When a (100)-oriented surface of Al5P2As3 (space group I-4m2) (film thickness 5.9 Å) is calculated with LDA (remark: doubtful: it includes the strain energy of another functional's geometry), the surface energy is 1.02 J/m2.
We ran SevenNet-0 (machine-learned potential) on Pb3BaHF7 (space group Amm2) and found that its bulk modulus is 54 GPa.